First-principles data

At the vdW-DF3-opt2 level, HfZrTi2Ge8 [#25] shows a density of states within about 0.4 eV of the Fermi energy of 0.357 states/eV per atom. According to DFT-HSE06, NpNi2Ge2 [P4/mmm] (+0.5% uniaxial strain along [001]) has a density of states within about 0.4 eV of the Fermi energy of 0.636 states/eV per atom and a largest local spin magnetic moment μ_spin of 3.236 μB. At the DFT-PBEsol level, Sc6AlN7 [#139] (at 4.5 GPa) shows a density of states within about 0.4 eV of the Fermi energy of 0.035 states/eV per atom. According to DFT-PBEsol, In2BiSe [Fd-3m] has a density of states within about 0.4 eV of the Fermi energy of 0.488 states/eV per atom, a maximum zone-centre vibrational frequency of the computational cell of 121.5 cm^-1 and an energy relative to the ordered C2/m structure of 33.16 meV atom⁻¹. At the MS-PBEl level, Y5S6 [#12] (+1.12% shear strain between [010] and [001]) shows a density of states within about 0.4 eV of the Fermi energy of 0.350 states/eV per atom. According to DFT-PBEsol, Ga5Al3N6As2 [Cm] has a density of states within about 0.4 eV of the Fermi energy of 0.084 states/eV per atom. According to DFT-PBEsol, ZrNbAg6 [#38] has a density of states within about 0.4 eV of the Fermi energy of 0.610 states/eV per atom. At the DFT-PBEsol level, WGe2 [Pnma] shows a density of states within about 0.4 eV of the Fermi energy of 0.140 states/eV per atom. According to DFT (LDA), TaPt4Se8Te2 [#156] has a density of states within about 0.4 eV of the Fermi energy of 0.390 states/eV per atom. At the DFT-HSE06 level, TaTi3O8 [#148] shows a density of states within about 0.4 eV of the Fermi energy of 0.140 states/eV per atom, a spin polarization ratio near the Fermi energy of 98.96 % and a largest local spin magnetic moment μ_spin of 0.278 μB. At the MS1 level, Ta2Nb2MoP5 [#187] (P-6m2 order with 20% unlike pairs) shows a density of states within about 0.4 eV of the Fermi energy of 0.286 states/eV per atom. According to DFT-r2SCAN, Hf4Pt2In5 [#10] (-0.75% biaxial strain in the (001) plane) has a density of states within about 0.4 eV of the Fermi energy of 0.458 states/eV per atom, an E(ε) − E(0) of 1.424 meV atom⁻¹ and an average in-plane stress (tensile positive) of -1.194 GPa. According to r²SCAN-L, Ta15Co [#65] has a density of states within about 0.4 eV of the Fermi energy of 1.144 states/eV per atom. At the r²SCAN-L level, sigma-phase Ta2Al (+2.4% biaxial strain in the (001) plane) shows a density of states within about 0.4 eV of the Fermi energy of 0.647 states/eV per atom. According to AM05, MoCoGe [#62] has a density of states within about 0.4 eV of the Fermi energy of 0.902 states/eV per atom. At the AM05 level, CoNiAgSb4 [#12] (+1% biaxial strain in the (010) plane) shows a density of states within about 0.4 eV of the Fermi energy of 0.567 states/eV per atom. According to optB86b-vdW, RuGaC [#11] has a density of states within about 0.4 eV of the Fermi energy of 0.452 states/eV per atom. At the DFT-PBEsol level, In2CoNi9 [#123] shows a density of states within about 0.4 eV of the Fermi energy of 1.154 states/eV per atom, a spin polarization ratio near the Fermi energy of -41.95 % and a largest local spin magnetic moment μ_spin of 1.826 μB. According to r²SCAN+rVV10, Nb2WVS8 [Cmmm] has a density of states within about 0.4 eV of the Fermi energy of 0.549 states/eV per atom, a spin polarization ratio near the Fermi energy of 6.37 % and a largest local spin magnetic moment μ_spin of 1.679 μB. According to DFT-PBEsol, La2Co2NiPt [Pmma] (Pmma order with 0% unlike pairs) has a density of states within about 0.4 eV of the Fermi energy of 0.867 states/eV per atom, a spin polarization ratio near the Fermi energy of -17.94 % and a largest local spin magnetic moment μ_spin of 0.613 μB. At the DFT-r2SCAN level, Pb7SiC4 [#156] shows a density of states within about 0.4 eV of the Fermi energy of 0.291 states/eV per atom. According to r²SCAN+rVV10, Mo2Sn2S7Se [P3m1] (at 1 GPa) (remark: doubtful: the average over energy may be far from the value at the Fermi level itself, and can even change the other way) has a density of states within about 0.4 eV of the Fermi energy of 0.343 states/eV per atom. According to DFT (LDA), Mn6SSe4Te [#156] (on the lattice of Zn6SSe4Te) has a density of states within about 0.4 eV of the Fermi energy of 0.880 states/eV per atom, a spin polarization ratio near the Fermi energy of -48.96 % and a largest local spin magnetic moment μ_spin of 4.456 μB. At the mBEEF level, FePb2C6As6 [#162] shows a density of states within about 0.4 eV of the Fermi energy of 0.444 states/eV per atom.